Calculated properties

reaction HCOOH* → HCO* + OH* on Rh(111) precovered with 2.5 Me-amd per nm², 1.57 nm² cell, Me-amd: N,N'-dimethylacetamidinate | optB88-vdW//rev-vdW-DF2 (remark: the same calculation in rev-vdW-DF2 missed its lab check on clean surfaces' barriers; the barrier may be too high, as the path starts above the reactants' lowest state) | activation barrier from the adsorbed reactant 0.55 eV | reverse activation barrier from the separately adsorbed products 0.58 eV
rhombohedral Sb2Te3 in R-3m, interstitial Ag | HSE06 | distance from the Ag atom to its nearest neighbour, Te (charge +1) 2.94 Å
amorphous oxide with a metal composition of In:Ga:Zn = 1:2:1, Ga atom (bonded to 4 O; 3.04 Å from the defect) at an O vacancy holding one H (charge +1; as H on metal; the missing O was bonded to 1 In and 2 Ga; nearest metals Ga at 1.7 Å, In at 2.7 Å, Ga at 2.9 Å, Ga at 3.0 Å and Zn at 3.1 Å) | r2SCAN (remark: such values missed their lab check; a learned potential made the glass) | quadrupole coupling C_Q of ⁷¹Ga 18.8 MHz | field-gradient asymmetry η 0.77
amorphous Ga-Zn oxide (Ga:Zn = 1:5), Zn atom (bonded to 4 O; 3.85 Å from the defect) at interstitial H (charge +1; as a hydroxyl; nearest metals Zn at 2.4 Å, Zn at 2.4 Å, Zn at 2.5 Å, Zn at 2.5 Å and Zn at 2.7 Å) | r2SCAN (remark: not checked against measurements; a learned potential made the glass; without the cell's charged background, about 0.2 eV higher per unit of positive charge; with the core hole its sign may differ) | initial-state Zn 1s binding-energy shift (relative to its element's mean in the defect-free film) -0.02 eV | initial-state Zn 1s binding-energy shift (relative to the same atom without the defect) 0.09 eV
amorphous GaZnO_x (Ga/Zn = 1/1), H atom (of a hydroxyl; nearest O at 0.986 and 1.61 Å; its O has Zn at 1.88 Å (which has 4 O), Zn at 1.98 Å (4 O)) at interstitial H (charge -1; as a hydroxyl; nearest metals Zn at 2.2 Å, Zn at 2.4 Å, Ga at 2.5 Å, Ga at 3.0 Å and Ga at 3.0 Å) | HSE06 on r2SCAN geometries (remark: such values missed their lab check, which had only other elements; a learned potential made the glass; metals trap two of the electrons; includes a lasting rearrangement of the glass) | quadrupole coupling C_Q of ²H 0.220 MHz | field-gradient asymmetry η 0.09
transition state for diffusion of Cl into the Mo/Si-terminated tetragonal MoSi2(110) surface, 1.9 Cl atoms/nm², between its most stable site on the surface and that 2.15 to 4.3 Å deep | rev-vdW-DF2 (remark: the saddle leads to a state with a displaced host atom) | height of Cl above the clean surface's top atoms -3.80 Å | distance from Cl to the nearest Si 2.17 Å | distance from Cl to the nearest Mo 2.29 Å | Bader charge of Cl -0.94 e
hydroxylated α-Al2O3(0001), with 15.3 bridging OH per nm², band of the symmetric Hf-O stretch of O bonded to two Al and Hf (mixed with the skeletal bend at Al bonded to six O; symmetric Al-O stretch of O bonded to two Al and Hf; one mode per cell) at the reacting site after the step O-H* + (O)2HfCl2* → (O)3HfCl* + HCl (earlier: HfCl4 binds at O-H and loses Cl as HCl, then the grafted group loses Cl as HCl to another O-H), 1.4 nm² cell | PBEsol (remark: not checked against measurements; the product may have lower forms) | infrared intensity (per cell, field normal to the surface) 160 km/mol
amorphous Ga-Zn oxide (Ga:Zn = 1:2), O atom (neighbours Ga at 1.95 Å (which has 4 O), Ga at 1.95 Å (4 O), Ga at 1.97 Å (3 O), Zn at 2.20 Å (4 O); 2.59 Å from the defect) at an O vacancy (charge 0; the missing O was bonded to 2 Ga and 2 Zn; nearest metals Ga at 1.6 Å, Ga at 1.7 Å, Zn at 2.6 Å, Zn at 2.8 Å and Zn at 3.3 Å), 1 eV broadening, energy scale calibrated to ZnO's measured peak | LAK with a full core hole on r2SCAN geometries (remark: such values missed their lab check; a learned potential made the glass; includes a lasting rearrangement of the glass) | onset of the O K-edge absorption (where the cross-section reaches 0.25 Mb) 533.29 eV | centroid of the O K-edge absorption (over 528 to 548 eV) 538.40 eV | peak energy of the O K-edge absorption (the only peak) 535.5 eV
zinc blende GaAs in F-43m, cubic, substitutional Cu on the Ga site, net spin 1 μB at charge -1 and 0 μB at charge -2 | r2SCAN (remark: such values missed their lab check) | emission width at 0 K (electron capture at charge -1) 0.09 eV | emission width at 0 K (hole capture at charge -2) 0.08 eV
monoclinic HfO2 in P21/c, Al on Hf's site next to interstitial Cu, charge -1, spin 1/2, about C1 symmetry, nucleus: Hf with 7 O at 2.08 to 2.28 Å and 1 Cu at 2.60 Å, 2.6 Å from the atom with the most spin | HSE06 (remark: hardly checked against measurements for such a metal; this charge is never the stable one; the orbital term is left out, and may be large; the isotropic part lacks core polarization) | isotropic ¹⁷⁷Hf hyperfine coupling a 27.0 MHz | axial ¹⁷⁷Hf hyperfine coupling b (A∥ = a + 2b) 8.08 MHz
OH-terminated wurtzite ZnO(0001) (5.6 bridging OH nm⁻²), band of the antisymmetric Si-C stretch of CH3 bonded to Si (mixed with the rock of CH3 bonded to Si; 2 modes per cell) at the reacting site after the step O-H* + SiMe3(NMe2) → O-SiMe3* + HNMe2, 1.1 nm² cell | r2SCAN+rVV10 (remark: not checked against measurements; the slab has an unscreened polarization field; the product may have lower forms) | infrared intensity (per cell, field normal to the surface) 0.5 km/mol
polar o-phase (Pca21) Hf0.75Zr0.25O2 containing uncompensated O vacancies at a site concentration of 6.25%, stress-free, one quasi-random Hf24Zr8O60 cell, lowest unconstrained path found for polarization reversal in 32 formula units | r2SCAN+rVV10 (remark: the saddle is unconfirmed) | volume per cation site (at the transition state) 32.72 Å³ | calculated band gap (at the transition state) 1.19 eV
step 1,3-cyclohexadiene* → cyclo[CH2CHCHCHCHCH]* + H* on Ir(111) bearing a precoverage of 5.8 CO per nm², 1.03 nm² cell, chd: 1,3-cyclohexadiene | harmonic transition-state theory on RPBE//rev-vdW-DF2 (remark: the layer rearranges into a higher form than its reference, and a lower one may exist; any barrier to entering the layer is left out; may be too fast, as any rise to the separated fragments isn't counted) | log10 of the reaction probability per collision from the gas (300 °C, if the layer doesn't block it) -17.1
glassy Hf2Si2O5N2, reaction Si-O + NH3 → Si-NH2 + H-O of one molecule with one Si-O bond, at one 1.59 Å bond picked as typical, with the attacked Si bonded to 4 O, and the leaving O to 1 Si and 1 Hf at an angle of 129° to the bond | r2SCAN+rVV10 (remark: this method missed its lab check on reaction energies; a learned potential made the glass; other bonds change too; the search is unsure in glasses with a metal) | free energy of reaction (each gas at 1 bar, 25 °C) 1.28 eV | free energy of reaction (each gas at 1 bar, 400 °C) 1.96 eV | free energy of reaction (each gas at 1 bar, 900 °C) 2.82 eV
formation of SiF3(OH) and SiH(GeH3)2(SiH3) from SiF3(Si(GeH3)2(SiH3)) and H2O in aqueous solution, undissociated molecules at 1 mol/L in pure water, no explicit solvent | LC-ωPBE-D3(BJ)/SMD//B3LYP-D4 (remark: checked against only a few measurements) | Gibbs energy of reaction at 25 °C -89.9 kJ/mol
Co diffusion along the Cu Σ5(001) twist GB (fcc) | PBEsol (remark: the same calculation in r2SCAN missed its lab check) | segregation energy from its most stable site in bulk Cu (negative if bound) 0.17 eV
hafnon (HfSiO4), Si antisite on the Hf site next to substitutional Y on the Hf site, charge -2, spin 1/2, about C1 symmetry, nucleus: Si with 3 O at 1.70 to 1.75 Å, part of the defect and with the most spin | r2SCAN on HSE06 geometries (remark: the isotropic part lacks core polarization) | isotropic ²⁹Si hyperfine coupling a -2439 MHz | axial ²⁹Si hyperfine coupling b (A∥ = a + 2b) -53.3 MHz
gas-phase protolysis Pt(CH2CHCH2)2 + CH3C(O)OH → Pt(CH2CHCH2)(CH3C(O)O) + CH3CHCH2 | transition-state theory with Eckart tunneling on PW6B95-D3(BJ)//ωB97X-D3(BJ) (remark: the same calculation in ωB97M-V missed its lab check on rates; part of the path wasn't followed, so the barrier may be higher) | log10 of the rate constant in cm³ molecule⁻¹ s⁻¹ (100 °C, high-pressure limit) -22.7 | log10 of the rate constant in cm³ molecule⁻¹ s⁻¹ (200 °C, high-pressure limit) -21.1 | log10 of the rate constant in cm³ molecule⁻¹ s⁻¹ (300 °C, high-pressure limit) -20.0 | log10 of the rate constant in cm³ molecule⁻¹ s⁻¹ (400 °C, high-pressure limit) -19.3
atomic Ir on IrSi(011), Si termination, axis convention b < a < c, precovered by 5.1 F per nm², 1.57 nm² cell | optB88-vdW//rev-vdW-DF2 (remark: the same calculation in rev-vdW-DF2 missed its lab check on clean surfaces; the surface itself rearranges) | formation energy (against Ir(s)) 1.13 eV | change in adsorption energy from the clean surface (positive if weaker) 0.03 eV
bare W(110), surface W atom (bonded to 10 W, and to In of the adsorbate; level with the adsorbate-free surface's top heavy atom; one of 3 alike) beside reacted InCl3 (split into In (on W) and 3 × Cl (on W)), coverage 0.88 per nm² | PBEsol ΔSCF on r2SCAN+rVV10 geometries (remark: its lab check passed, but had no case like this; other products may be lower) | core-level W 4f7/2 binding energy (from the Fermi level, calibrated to one measured line) 31.04 eV | core-level W 4f7/2 binding-energy shift (relative to the substrate's own line) -0.35 eV
alpha-quartz SiO2 in P3221, B on Si's site next to interstitial Cu, net spin 1 μB at charge -1 and 0 μB at charge -2, in a metastable form at charge -1 | r2SCAN (remark: it has rearranged away from the named sites; one charge is never the lowest (negative U)) | mass-weighted displacement ΔQ between the charge states (-1/-2) 4.80 amu^½ Å | largest displacement of an atom between the charge states (-1/-2) 0.38 Å
atomic N adsorbed on Ru(0001) precovered with 1.3 dmpd per nm², 1.59 nm² cell, dmpd: 2,4-dimethylpentadienyl | RPBE//rev-vdW-DF2 (remark: the same calculation in rev-vdW-DF2 missed its lab check on clean surfaces; the clean surface's cell may differ in width) | change in adsorption energy from the clean surface (positive if weaker) -0.02 eV
InGaZnO4 (amorphous, bare surface), surface Ga atom (bonded to 3 O, and to N of the adsorbate; 1.1 Å below the adsorbate-free surface's top heavy atom) beside the adsorbed product of the step Hf(NMe2)3* → Hf(NMe2)2* + NMe2* (earlier: Hf(NMe2)4 dissociates at its bond to NMe2), coverage 0.86 per nm² | r2SCAN ΔSCF on r2SCAN+rVV10 geometries (remark: its lab check passed, but had no case like this; one small patch, and a learned potential made the glass; the product may have lower forms) | core-level Ga 2p3/2 binding-energy shift (relative to the substrate's own line) -0.01 eV | initial-state part of the Ga 2p3/2 shift (relative to the substrate's own line) -0.17 eV | final-state (screening) part of the Ga 2p3/2 shift (relative to the substrate's own line) 0.16 eV
w-AlN, substitutional Se on the N site, charge 0, spin 1/2, about Cs symmetry, nucleus: Al with 3 N at 1.88 to 1.89 Å, 1 Se at 2.36 Å and 2 Al at 2.62 to 2.64 Å, with the most spin | HSE06 (remark: rough, as it's sensitive to the k-mesh) | quadrupole coupling eQVzz/h of ²⁷Al 3.73 MHz | field-gradient asymmetry η 0.80
P42/nmc tetragonal ZrO2, Ga on 12.5% of cation sites, compensating O vacancies on 3.12% of O sites, clamped to the polar phase's (111) plane at 0% biaxial strain, in its own lowest orientation, one quasi-random Zr28Ga4O62 cell | r2SCAN (remark: not checked against measurements; the tetragonal cell is distorted, and is tetragonal only on average) | mean optical permittivity 4.90
Ge4Se3S in P-1, triclinic, substitutional Mn on the Ge site, an ordered alloy, on the 2i site with 1 S + 2 Se neighbours at a mean 2.53 Å | DD-RSH-CAM (remark: this charge state isn't settled) | distance from the Mn atom to its nearest neighbour, S (charge 0) 2.48 Å | displacement of the Mn atom from the lattice site (charge 0) 0.47 Å | distance from the Mn atom to its nearest neighbour, S (charge -1) 2.54 Å | displacement of the Mn atom from the lattice site (charge -1) 0.34 Å
ordinary Si-Si bond in the interfacial region of SiO2 on relaxed Si0.25Ge0.75(001), 0.7 Å into the Si0.25Ge0.75 from interface 2, total charge 0, reaction: Si-Si + H2O → Si-OH + H-Si | r2SCAN + harmonic transition-state theory (remark: one path at one site in one model; the bonds that change differ from those named; only H's modes are counted; no tunnelling; not checked against measurements) | kinetic isotope effect on the reverse rate, hydrogen over deuterium (at 125 °C) 1.9 | kinetic isotope effect on the reverse rate, hydrogen over deuterium (at 400 °C) 1.6
Al8SbAs7 in F-43m, cubic, substitutional C on the Al site, an ordered alloy, on the 16e site with 3 As + 1 Sb neighbours at a mean 2.49 Å, in the growth that favours it most, with chemical potentials relative to the elements of 0 eV for C and -0.54 eV for Al | r2SCAN with HSE06 band edges (remark: not checked against measurements) | formation energy with Fermi level at valence band top (charge +1) 3.44 eV | formation energy with Fermi level at valence band top (charge 0) 4.58 eV | formation energy with Fermi level at valence band top (charge -1) 6.15 eV | formation energy with Fermi level in mid gap 4.26 eV
non-crystalline Ga2O3, Ga atom (bonded to 4 O; to 5 O without the defect; 2.21 Å from the defect) at an O vacancy holding one H (charge -1; as H on metal; the missing O was bonded to 3 Ga; nearest metals Ga at 1.9 Å, Ga at 2.0 Å, Ga at 2.2 Å, Ga at 3.0 Å and Ga at 3.2 Å) | r2SCAN (remark: not checked against measurements; a learned potential made the glass; metals trap two of the electrons; without the cell's charged background, about 0.2 eV higher per unit of positive charge; with the core hole its sign may differ) | initial-state Ga 1s binding-energy shift (relative to its element's mean in the defect-free film) -0.06 eV | initial-state Ga 1s binding-energy shift (relative to the same atom without the defect) 0.58 eV
H/Si(110) at a coverage of one H on every top-layer Si atom, etch step H(g) → H (on the site's neighbour Si), with the surface's Si-Si parted (the first reaction of H• near the Si-Si chain bond of (*Si)(*SiH)2SiH), 1.25 nm² cell | HSE06-D3(BJ)//r2SCAN+rVV10 with a CCSD(T) cluster correction (remark: not checked against measurements) | reaction energy (from the separated reactants to the product) -0.89 eV
amorphous In-Ga-Zn oxide (In:Ga:Zn = 3:1:1), O atom (bonded to 3 In and 1 Zn at 2.06 to 2.37 Å), defect-free, quenched sample 6 | r2SCAN (remark: such values missed their lab check; a learned potential made the glass) | quadrupole coupling C_Q of ¹⁷O 2.68 MHz | field-gradient asymmetry η 0.33
cubic Y2O3 in Ia-3, cubic, substitutional Cl on the O site next to an O vacancy, in the lowest form on its migration path | r2SCAN (remark: a rival form or path lies close; not checked against measurements) | relaxation volume (charge +1, Fermi level at the valence band top) 14.2 Å³ | relaxation volume (charge +1, Fermi level at the conduction band bottom) 18.6 Å³